Computed values

Formula; Symmetry; System; Theory; Remark; Result
WNiP; P-62m; (11-21) facet; r2SCAN; on the NiP side of (11−21), next to W; "dissociation barrier of adsorbed H2S (r2SCAN) 0.27 eV; DFT-r2SCAN transition-state energy for bond cleavage in H2S -0.963 eV"
Ca5Pd2Bi; I4/mcm; (001) facet; r2SCAN; on the Bi side of (001), S next to Ca, H to Bi and Ca; "dissociation barrier of adsorbed H2S (r2SCAN) 0.22 eV; H2S dissociated-state energy with the fragments next to each other (r2SCAN meta-GGA) -0.97 eV; DFT-r2SCAN transition-state energy for bond cleavage in H2S -0.484 eV"
Pd2CdIn2; P-3m1; (01-11) surface; r2SCAN; on (01−11), S next to In, H to Pd; "dissociation barrier of adsorbed H2S (r2SCAN) 0.26 eV; r2SCAN E_act for surface dissociation of H2S (gas-phase initial state) 0.00 eV; DFT-r2SCAN transition-state energy for bond cleavage in H2S 0.002 eV"
Fe3Pt2; I4/mmm; (105) surface; r2SCAN; on (105), next to Fe; "dissociation barrier of adsorbed H2S (r2SCAN) 0.30 eV; H2S dissociated-state energy with the fragments next to each other (r2SCAN meta-GGA) -2.03 eV; DFT-r2SCAN transition-state energy for bond cleavage in H2S -0.314 eV"
La2Pd4GaGe3; P4mm; (103) facet; r2SCAN; on the second side of (103), S next to La, H to La and Pd; "dissociation barrier of adsorbed H2S (r2SCAN) 0.11 eV; DFT-r2SCAN transition-state energy for bond cleavage in H2S -0.515 eV"